ZnO, vacancy-hydrogen pair (v_{Zn}–H_{i}), charge +1, spin 1, about Cs symmetry, nucleus: Zn with 4 O at 1.94 to 2.01 Å, 2.01 Å from the atom with the most spin, mean of 2 alike, the lower in isotropic coupling's size of 2 such / PBEsol on HSE06 geometries (remark: the isotropic part lacks core polarization) / isotropic hyperfine coupling constant of ⁶⁷Zn -7.42 MHz / ⁶⁷Zn anisotropic hyperfine constant b (A∥ = a + 2b) -0.95 MHz